Calculated properties

Crystal, Space group, Functional, Result
orthorhombic Na2AgMnF8, Cmmm, r2SCAN+U shifted to the HSE06 gap, "n (E ∥ a, λ = 589 nm) 1.77; refractive index along the b axis at 589 nm 1.52; real part of the refractive index for E ∥ c at 589 nm 1.63"
Fr2PtH2, I4/mmm, r2SCAN+rVV10 shifted to the HSE06 gap, no(589 nm) 3.19; real part of the refractive index for E ∥ c at 589 nm 2.32
orthorhombic KNb3O6(TeO3)2, Pbcm, r2SCAN shifted to the HSE06 gap, "n (E ∥ a, λ = 589 nm) 2.17; refractive index along the b axis at 589 nm 2.09; real part of the refractive index for E ∥ c at 589 nm 2.21"
Sr3UO2(TeO3)4, C2/c, r2SCAN shifted to the HSE06 gap, refractive index n at 46° from [100] (λ = 589 nm) 1.85; principal refractive index at 589 nm (axis inclined 43° to c) 1.91; refractive index along the b axis at 589 nm 1.92
FrLa(CO3)2, C2/c, r2SCAN shifted to the HSE06 gap, principal refractive index at 589 nm (axis inclined 20° to c) 1.64; refractive index along the b axis at 589 nm 1.71; refractive index n at 41° from [100] (λ = 589 nm) 1.74
TlCu2SnCl8, P-1, r2SCAN+rVV10 shifted to the HSE06 gap, refractive index at 589 nm in a direction 20° from the b axis 1.76; principal refractive index at 589 nm (axis inclined 32° to c) 1.83; refractive index n at 11° from [100] (λ = 589 nm) 1.99
orthorhombic Mn2PuO6, Pnnm, r2SCAN+U shifted to the HSE06 gap, "n (E ∥ a, λ = 589 nm) 2.25; refractive index along the b axis at 589 nm 3.28; real part of the refractive index for E ∥ c at 589 nm 2.87"
triclinic C18H19NO, P-1, r2SCAN+rVV10 shifted to the HSE06 gap, principal refractive index at 589 nm (axis inclined 43° to c) 1.61; refractive index at 589 nm in a direction 55° from the b axis 1.86; refractive index at 589 nm in a direction 35° from the b axis 1.96
monoclinic YSbI6, C2, r2SCAN shifted to the HSE06 gap + spin-orbit coupling, "n(589 nm, E ⊥ ab) 2.60; refractive index along the b axis at 589 nm 2.72; n (E ∥ a, λ = 589 nm) 2.73"
tetragonal Ti2OsPdSb2, I-42d, r2SCAN shifted to the HSE06 gap, no(589 nm) 5.39; real part of the refractive index for E ∥ c at 589 nm 5.93
SrAlH5, Pbcm, r2SCAN shifted to the HSE06 gap, "n (E ∥ a, λ = 589 nm) 2.04; refractive index along the b axis at 589 nm 2.07; real part of the refractive index for E ∥ c at 589 nm 2.09"
orthorhombic RbLiHfSe3, Cmcm, r2SCAN+rVV10 shifted to the HSE06 gap, "n (E ∥ a, λ = 589 nm) 3.25; refractive index along the b axis at 589 nm 2.55; real part of the refractive index for E ∥ c at 589 nm 2.94"